We ran r2SCAN meta-GGA on an Y3Si5 contact on gallium arsenide (100) and found that its interfacial energy is -0.29 J m⁻².
When a Sc3Si5 contact on Cd2SeTe(110) is calculated with r2SCAN meta-GGA, the interfacial energy is 0.13 J m⁻².
When a niobium dihydride contact on silicon(110) is calculated with r2SCAN meta-GGA, the interfacial energy is 0.97 J m⁻².
When a LaZn4 contact on aluminum nitride (0001) is calculated with r2SCAN meta-GGA, the interfacial energy is 1.57 J m⁻².
We ran r2SCAN meta-GGA on a palladium monosilicide contact on silicon(110), with segregated B and found that its interfacial energy is 1.08 J m⁻².
We ran r2SCAN meta-GGA on an AuSn contact on indium phosphide (110) and found that its interfacial energy is 0.44 J m⁻².
When a dimolybdenum carbide contact on AlGaN2(10-10) is calculated with r2SCAN meta-GGA, the interfacial energy is 2.27 J m⁻².
When a CaSn3 contact on diamond(110) is calculated with r2SCAN meta-GGA, the interfacial energy is 4.19 J m⁻².
When a dimolybdenum nitride contact on indium phosphide (100) is calculated with r2SCAN meta-GGA, the interfacial energy is 0.69 J m⁻².
We ran r2SCAN meta-GGA on a trichromium silicide contact on silicon(110), with segregated Er and found that its interfacial energy is 1.00 J m⁻².
We ran r2SCAN meta-GGA on a platinum contact on zinc telluride (001) and found that its interfacial energy is 0.29 J m⁻².
When PtSn on AlGaAs2(001) is calculated with r2SCAN meta-GGA, the interfacial energy is 0.80 J m⁻².
We ran r2SCAN meta-GGA on a trimolybdenum silicide contact on H-terminated diamond(111) and found that its interfacial energy is 1.65 J m⁻².
We ran r2SCAN meta-GGA on a tungsten digermanide contact on InAlAs2(001) and found that its interfacial energy is 1.40 J m⁻².
We ran r2SCAN meta-GGA on Ga on AlGaAs2(001) and found that its interfacial energy is 0.80 J m⁻².
When an yttrium contact on aluminum arsenide (001) is calculated with r2SCAN meta-GGA, the interfacial energy is -2.19 J m⁻².